At the r2SCAN+rVV10 level, orthorhombic GdCuSnTe3 [Cmcm] shows a number of electrons in occupied 5d states per Gd atom of 2.1, a number of electrons in occupied 4f states per Gd atom of 7.1, a gadolinium 4f band centre (filled states only, valence band top at zero) of -5.46 eV, a number of electrons in occupied 3d states per Cu atom of 9.8, a copper 3d band centre (filled states only, valence band top at zero) of -2.30 eV and a number of electrons in occupied 5s states per Sn atom of 1.9.
At the r2SCAN meta-GGA level, tetragonal SrAu6Zn [P4/mmm] shows a number of electrons in occupied 5d states per Au atom of 9.8, an occupied Au 5d band center relative to the Fermi level of -4.53 eV, a number of electrons in occupied 3d states per Zn atom of 10 and an occupied Zn 3d band center relative to the Fermi level of -7.76 eV.